Simulation summary

formula	space group	case	functional	nuclear quadrupole coupling constant of ¹¹B [MHz]	electric field gradient asymmetry parameter	net unpaired spin inside the atomic Voronoi polyhedron [electrons]	local s-channel spin population (PAW-sphere projection) [electrons]	spin-up minus spin-down p occupation in the atom's PAW sphere [electrons]
h-BN	P63/mmc	C on N's site next to a vacancy of N, at the measured lattice, charge +1, spin 1/2, about Cs symmetry, nucleus: B with 2 N at 1.43 to 1.44 Å and 1 C at 1.54 Å, 1.54 Å from the atom with the most spin	hybrid DFT (HSE06)	4.03	0.09	0.027	-0.003	0.001